Simulation summary

* free-standing (112) slab of tetragonal (P42/nmc) HfO2 with 8 cation layers, orientation given for a 3.6 × 3.6 × 5.2 Å bulk cell, each surface carrying 5 adsorbed H2O per 36 Å²: one-shot HSE06 on r2SCAN+rVV10 orbitals and geometries (remark: not checked against measurements; the film left that phase as it relaxed, and what it became depends on the search; some molecules are loosely bound and turn easily; sensitive to the arrangement of H; the k-mesh can miss a band edge) ionisation energy I (mean of top and bottom faces) 6.51 eV, electron affinity E_vac − E_C (avg. of both sides) 0.62 eV, theoretical band gap (counting any surface states) 5.89 eV
* substrate-free Hf0.5Zr0.5O2 film 5 cation layers thick, cut parallel to the (011) plane of the antipolar Pbca crystal, 10.0 x 5.2 x 5.1 Å reference cell for hkl, interleaved Hf and Zr planes, uncovered surfaces: r2SCAN+rVV10 (remark: the same calculation in HSE06 missed its lab check; it may have no barrier to the lower form; only metastable; the k-mesh can miss a band edge) IE from the bulk valence band edge (higher-E_vac face) 7.11 eV, ionization energy (IE) from the bulk VBM to the lower of the two faces' vacuum levels 6.54 eV
* m-ZrO2 (-101) slab in vacuum (P21/c, 8 cation layers), 2×1 surface cell, no adsorbates: one-shot HSE06 on r2SCAN+rVV10 orbitals and geometries (remark: this method missed its lab check; the k-mesh can miss a band edge) E_vac − E_VBM(bulk) averaged over both surfaces 7.41 eV